DFT results

Task: estimate the SevenNet-0 (machine-learned potential) result for Ru2BiSb (Pmc2_1, no. 26) (1/1 superlattice).
Answer: bulk modulus 120 GPa